{"formula": "MoTe2", "sg": "P-6m2", "case": "neutral Mo vacancy, site 1a at 0 0 0, Mo-rich", "xc": "r2SCAN+rVV10", "defect formation energy [eV]": 3.7}
{"formula": "Ni2Cu8Au", "sg": "C2/m", "case": "neutral Au vacancy, Au-rich", "xc": "r²SCAN", "defect formation energy [eV]": 1.3}